DFT results

- Zr₂N₂Te in P3̄m1, Zr-site Ta, 1 in 12: r²SCAN density of states within about 0.4 eV of the Fermi level 0.126 states/eV per atom